Mo2Ga2C in P63/mmc was studied in r2SCAN, where its logarithmic moment ω_log of the Eliashberg spectral function at the r2SCAN level equals 23.3 meV and its r2SCAN-calculated λ × mean-squared phonon energy equals 403 meV². Within r2SCAN, Zr2InN in P63/mmc, hexagonal is found to have a logarithmic moment ω_log of the Eliashberg spectral function at the r2SCAN level of 21.0 meV, a London magnetic penetration depth of the defect-free crystal from r2SCAN of 63 nm, a clean-limit coherence length (r2SCAN) of 963 nm and a r2SCAN-calculated λ × mean-squared phonon energy of 359 meV².